DFT results

When a single Cu adatom at an W-substituted close-packed step of Cu(100), with every second edge atom replaced by W is calculated with DFT (PBEsol) (remark: the added element's arrangement is assumed), the distance to the closest Cu atom at the foot of the step is 2.41 Å, the adatom Bader charge at the step's foot is -0.06 e and the Hirshfeld local magnetic moment magnitude at the bottom of the step is 0.06 Bohr magnetons.